First-principles data

Hf2Ta3Ru (P6_3/mmc, #194)
functional: r2SCAN
stiffness matrix element C11: 295 GPa
stiffness matrix element C12: 120 GPa
stiffness matrix element C13: 133 GPa
stiffness matrix element C33: 329 GPa
stiffness matrix element C44: 81.6 GPa

CaMg14Ga (Amm2, #38)
functional: r2SCAN
stiffness matrix element C11: 71.1 GPa
stiffness matrix element C12: 17.9 GPa
stiffness matrix element C13: 22.7 GPa
stiffness matrix element C22: 72.8 GPa
stiffness matrix element C23: 29.4 GPa
stiffness matrix element C33: 60.8 GPa

Sr2SnTe2S2 (P2_1/m, #11)
functional: r2SCAN+rVV10
stiffness matrix element C46: -6.4 GPa

ScFe6P4 (P-6m2, #187)
functional: r2SCAN
stiffness matrix element C11: 263 GPa
stiffness matrix element C12: 56.5 GPa
stiffness matrix element C13: 69.4 GPa
stiffness matrix element C33: 267 GPa
stiffness matrix element C44: 106 GPa

La2NiPN (P2_1/m, #11)
functional: r2SCAN
stiffness matrix element C46: -0.1 GPa

Cr5Se8 (C2/m, #12)
functional: r2SCAN
stiffness matrix element C46: 5.6 GPa

Y2Zn12Al5 (R-3m, #166)
functional: r2SCAN
stiffness matrix element C11: 137 GPa
stiffness matrix element C12: 61.0 GPa
stiffness matrix element C13: 66.1 GPa
stiffness matrix element C33: 146 GPa
stiffness matrix element C44: 35.8 GPa
stiffness matrix element C14: 3.0 GPa

Sr5CrN5 (C2/m, #12)
functional: r2SCAN
stiffness matrix element C46: -1.0 GPa

Cu2RhF6 (Pnnm, #58)
functional: r2SCAN
stiffness matrix element C44: 22.0 GPa
stiffness matrix element C55: 17.4 GPa
stiffness matrix element C66: 15.5 GPa

ZrNi4Ir (F-43m, #216)
functional: r2SCAN
stiffness matrix element C11: 368 GPa
stiffness matrix element C12: 156 GPa
stiffness matrix element C44: 117 GPa

La3Pt4Cu2 (C2/m, #12)
functional: r2SCAN
stiffness matrix element C44: 17.0 GPa
stiffness matrix element C55: 33.2 GPa
stiffness matrix element C66: 16.0 GPa
stiffness matrix element C15: -12.2 GPa
stiffness matrix element C25: -32.8 GPa
stiffness matrix element C35: -12.7 GPa

MoP (Pnma)
functional: r2SCAN
stiffness matrix element C11: 321 GPa
stiffness matrix element C12: 98.5 GPa
stiffness matrix element C13: 180 GPa
stiffness matrix element C22: 296 GPa
stiffness matrix element C23: 139 GPa
stiffness matrix element C33: 423 GPa

Hf4ZrC4 (I4/m, #87)
functional: r2SCAN
stiffness matrix element C16: 7.8 GPa

Y3CuZn (Cmcm, #63)
functional: r2SCAN
stiffness matrix element C44: 38.3 GPa
stiffness matrix element C55: 33.2 GPa
stiffness matrix element C66: 36.0 GPa

Bi2SbTe3 (P-3m1)
functional: r2SCAN+rVV10
stiffness matrix element C11: 75.2 GPa
stiffness matrix element C12: 20.4 GPa
stiffness matrix element C13: 22.4 GPa
stiffness matrix element C33: 35.6 GPa
stiffness matrix element C44: 24.2 GPa
stiffness matrix element C14: -13.3 GPa

Y5Al2Sb2 (Cmce, #64)
functional: r2SCAN+rVV10
stiffness matrix element C44: 34.0 GPa
stiffness matrix element C55: 44.6 GPa
stiffness matrix element C66: 15.9 GPa

Ca2Ga3Ge (Pmm2)
functional: r2SCAN
stiffness matrix element C11: 152 GPa
stiffness matrix element C12: 11.8 GPa
stiffness matrix element C13: 44.0 GPa
stiffness matrix element C22: 87.0 GPa
stiffness matrix element C23: 10.8 GPa
stiffness matrix element C33: 161 GPa

Sr3Fe2TeO9 (P-3m1)
functional: r2SCAN+U
stiffness matrix element C11: 267 GPa
stiffness matrix element C12: 101 GPa
stiffness matrix element C13: 84.8 GPa
stiffness matrix element C33: 288 GPa
stiffness matrix element C44: 70.4 GPa
stiffness matrix element C14: 20.2 GPa

C24H20N2O10Pb2 (P-1)
functional: r2SCAN+rVV10
stiffness matrix element C24: 2.0 GPa
stiffness matrix element C25: 7.1 GPa
stiffness matrix element C26: -0.7 GPa
stiffness matrix element C34: 2.3 GPa
stiffness matrix element C35: -3.5 GPa
stiffness matrix element C36: -2.2 GPa

CHCl3 (Pnma)
functional: r2SCAN+rVV10
stiffness matrix element C44: 6.9 GPa
stiffness matrix element C55: 5.8 GPa
stiffness matrix element C66: 3.9 GPa

CeThS4 (P4/mmm, #123)
functional: r2SCAN
stiffness matrix element C11: 123 GPa
stiffness matrix element C12: 87.2 GPa
stiffness matrix element C13: 51.5 GPa
stiffness matrix element C33: 159 GPa
stiffness matrix element C44: 17.1 GPa
stiffness matrix element C66: 53.8 GPa

MgIrPtB (Amm2, #38)
functional: r2SCAN
stiffness matrix element C11: 485 GPa
stiffness matrix element C12: 80.4 GPa
stiffness matrix element C13: 102 GPa
stiffness matrix element C22: 414 GPa
stiffness matrix element C23: 125 GPa
stiffness matrix element C33: 283 GPa

AgScSi2O6 (C2/c)
functional: r2SCAN
stiffness matrix element C44: 46.0 GPa
stiffness matrix element C55: 44.6 GPa
stiffness matrix element C66: 78.1 GPa
stiffness matrix element C15: 14.5 GPa
stiffness matrix element C25: 13.3 GPa
stiffness matrix element C35: 13.1 GPa

Ag(NH3)Br (P21/m)
functional: r2SCAN+rVV10
stiffness matrix element C44: 4.9 GPa
stiffness matrix element C55: 12.3 GPa
stiffness matrix element C66: 9.1 GPa
stiffness matrix element C15: 2.3 GPa
stiffness matrix element C25: 1.1 GPa
stiffness matrix element C35: -1.7 GPa